{"formula": "MnPt₅Ni₆", "sg": "Cmmm", "xc": "PET-OMat-S (machine-learned potential)", "ΔH_f [eV/atom]": -0.1}